Calculated properties

Compound & Space group & System & Theory & Remark & Result \\
\hline
S3SeZn4 & No. 215 & Ti_{i}, an ordered alloy & r2SCAN & the spin is unsure; a lower state may be missing & local moment on the Ti atom (charge +1, in its PAW sphere) 1.96 μB \\
zircon-type O4SiZr & - & Ti_{Si} & r2SCAN & this charge state isn't settled & local moment on the Ti atom (charge -1, in its PAW sphere) 0.70 μB \\